[transition-state theory on optB88-vdW//r2SCAN+rVV10] amorphous SiO2 with 4.1 OH/nm², WF6 adsorbed on a full inhibitor layer of (dimethylamino)trimethylsilane (bound by SiMe3(NMe2) + H* → SiC3H9* + C2H7N; 2.8 per nm²), less one molecule per cell,, 1.45 nm² supercell, gas pressure 10 Pa (remark: not checked against measurements; one patch of a glass that a learned potential made; the slab has a lower form; with estimated vibrations): log10 θ_mol,eq (fractional, non-reactive) at 400 °C = -8.7
[transition-state theory on HSE06-D3(BJ)//r2SCAN+rVV10] amorphous HfO2 with 6.7 OH/nm², dichlorobis(cyclopentadienyl)hafnium adsorbed on a full inhibitor layer of butanethiol (bound by BuSH + OH* → C4H9S* + H2O; 3.3 per nm²), less one molecule per cell,, 1.19 nm² supercell, gas pressure 10 Pa (remark: not checked against measurements; one patch of a glass that a learned potential made; with estimated vibrations): log10 θ_mol,eq (fractional, non-reactive) at 250 °C = -5.7
[transition-state theory on optB88-vdW//r2SCAN+rVV10] bare TiN(100), butylsilane adsorbed, 1.16 nm² cell, gas at 10 Pa (remark: not checked against measurements): log10 θ_mol,eq (fractional, non-reactive) at 250 °C = -6.0
[transition-state theory on rev-vdW-DF2//r2SCAN+rVV10] bare (0001) face of ruthenium, tetrakis(dimethylamido)hafnium adsorbed on a full inhibitor layer of hexanethiol (bound by HexSH → C6H13S* + ½ H2; 5.7 per nm²), 1.57 nm² supercell, gas pressure 10 Pa (remark: not checked against measurements; with estimated vibrations): log10 θ_mol,eq (fractional, non-reactive) at 250 °C = -12.1
[transition-state theory on HSE06-D3(BJ)//r2SCAN+rVV10] amorphous Al2O3 with 7.2 OH/nm², (tert-butyl)phosphine adsorbed, 1.11 nm² supercell, gas pressure 10 Pa (remark: not checked against measurements; one patch of a glass that a learned potential made; the slab has a lower form): log10 θ_mol,eq (fractional, non-reactive) at 250 °C = -3.7
[transition-state theory on r2SCAN+rVV10] Cu2O(100) with 5.6 bridging OH per nm² (a model of copper's native oxide), H2 adsorbed on a full inhibitor layer of ethanol (bound by EtOH + OH* → C2H5O* + H2O; 5.6 per nm²), 1.43 nm² cell, gas at 10 Pa (remark: this method missed its lab check on layers' densities and losses): log10 θ_mol,eq (fractional, non-reactive) at 250 °C = -6.9
[transition-state theory on r2SCAN+rVV10] bare (110) face of tungsten, H2O adsorbed on a full inhibitor layer of hexafluoroacetylacetone (enol) (bound by Hhfac → C5HO2F6* + ½ H2; 2.0 per nm²), 1.48 nm² supercell, gas pressure 10 Pa (remark: this method missed its lab check on layers' densities and losses): log10 θ_mol,eq (fractional, non-reactive) at 250 °C = -1.6
[transition-state theory on r2SCAN+rVV10] bare (110) face of molybdenum, Mo(CO)6 adsorbed on a full inhibitor layer of butanoic acid (bound by nPrCOOH → C4H7O* + O* + ½ H2; 3.9 per nm²), 1.54 nm² supercell, gas pressure 10 Pa (remark: not checked against measurements; with estimated vibrations): log10 θ_mol,eq (fractional, non-reactive) at 250 °C = -8.6
[transition-state theory on optB88-vdW//r2SCAN+rVV10] bare (111) face of copper, bis(ethylcyclopentadienyl)ruthenium adsorbed on a full inhibitor layer of methanesulfonic acid (bound by MeSO3H → CH3SO3* + ½ H2; 5.4 per nm²), less one molecule per cell,, 1.48 nm² supercell, gas pressure 10 Pa (remark: not checked against measurements; the reference layer relaxed to a lower form; with estimated vibrations): log10 θ_mol,eq (fractional, non-reactive) at 250 °C = -5.5
[transition-state theory on r2SCAN+rVV10] amorphous TiO2 with 4.1 OH/nm², tetrakis(dimethylamido)hafnium adsorbed on a full inhibitor layer of (dimethylamino)trimethylsilane (bound by SiMe3(NMe2) + H* → SiC3H9* + C2H7N; 3.4 per nm²), 1.46 nm² supercell, gas pressure 10 Pa (remark: not checked against measurements; one patch of a glass that a learned potential made; with estimated vibrations): log10 θ_mol,eq (fractional, non-reactive) at 250 °C = -10.0
[transition-state theory on rev-vdW-DF2//r2SCAN+rVV10] bare Co(0001), MoCl5 adsorbed on a full inhibitor layer of 3-hexyne (bound by hexyne → C6H9* + ½ H2; 3.4 per nm²), less one molecule per cell,, 1.47 nm² cell, gas at 10 Pa (remark: not checked against measurements; with estimated vibrations): log10 θ_mol,eq (fractional, non-reactive) at 400 °C = 0.0
[transition-state theory on r2SCAN+rVV10] amorphous Si3N4 with 4.3 NH2 and 4.3 NH per nm², carrying the product of Ru(tmm)(CO)3 → Ru(tmm)(CO)2* + CO, H2 adsorbed, 1.16 nm² supercell, gas pressure 10 Pa (remark: not checked against measurements; one patch of a glass that a learned potential made; the slab has a lower form): log10 θ_mol,eq (fractional, non-reactive) at 250 °C = -7.9
[transition-state theory on r2SCAN+rVV10] amorphous Ta2O5 with 4.7 OH/nm², bis(ethylcyclopentadienyl)ruthenium adsorbed on a full inhibitor layer of acetic acid (bound by AcOH + OH* → C2H3O2* + H2O; 3.9 per nm²), less one molecule per cell,, 1.27 nm² supercell, gas pressure 10 Pa (remark: not checked against measurements; one patch of a glass that a learned potential made; the slab has a lower form; with estimated vibrations): log10 θ_mol,eq (fractional, non-reactive) at 250 °C = -1.6
[transition-state theory on r2SCAN+rVV10] bare (111) face of platinum, tricarbonyl(trimethylenemethane)ruthenium adsorbed on a full inhibitor layer of bis(dimethylamino)dimethylsilane (bound by SiMe2(NMe2)2 → SiC6H17N2* + ½ H2; 1.2 per nm²), less one molecule per cell,, 1.67 nm² supercell, gas pressure 10 Pa (remark: not checked against measurements; with estimated vibrations): log10 θ_mol,eq (fractional, non-reactive) at 250 °C = 0.0
[transition-state theory on HSE06-D3(BJ)//r2SCAN+rVV10] a-WO3 with 4.1 OH/nm² (W native oxide model), H2 adsorbed on a full inhibitor layer of (dimethylamino)trimethylsilane (bound by SiMe3(NMe2) + H* → SiC3H9* + C2H7N; 2.7 per nm²), 1.46 nm² supercell, gas pressure 10 Pa (remark: r2SCAN+rVV10 missed its lab check on layers' densities and losses; one patch of a glass that a learned potential made): log10 θ_mol,eq (fractional, non-reactive) at 250 °C = -7.6